Computed values

Ca3Pt7Cu2 (C2/m), neutral Cu-on-Pt antisite (6-fold site), 36-atom cell by HSE06 -> density of states within about 0.4 eV of the Fermi level 0.359 states/eV per atom
Cu2FeGeSe4 (Fmm2) by r²SCAN -> density of states within about 0.4 eV of the Fermi level 0.117 states/eV per atom, largest spin moment on one atom 3.353 μB
tantalum(IV) sulfide (R-3m), Mo substitutional on Ta (MoTa), sublattice concentration 1/8 by rev-vdW-DF2 -> density of states within about 0.4 eV of the Fermi level 0.488 states/eV per atom
D022 tantalum trialuminide (I4/mmm), Pd substitutional on Al (PdAl) (site 2 of 2), sublattice concentration 1/27 by PBEsol -> density of states within about 0.4 eV of the Fermi level 0.275 states/eV per atom
Zr3AlC2 MAX phase, Ru substitutional on Al (RuAl), sublattice concentration 1/6 by PBEsol -> density of states within about 0.4 eV of the Fermi level 0.373 states/eV per atom
Fe2Co3Pd3 (P-4m2), neutral B interstitial defect (B_i), 32-atom supercell by r²SCAN -> density of states within about 0.4 eV of the Fermi level 0.574 states/eV per atom, spin polarisation near the Fermi level -55.89 %, net spin moment of the cell 49.78 μB, largest spin moment on one atom 3.362 μB
Y8ZnAs3Te4 (R-3m) by BEEF-vdW -> density of states within about 0.4 eV of the Fermi level 0.452 states/eV per atom
Ti5Ni7 (P-3m1), Pd substituting for Ni (12-fold site), 1 in 21 by HSE06 -> density of states within about 0.4 eV of the Fermi level 0.790 states/eV per atom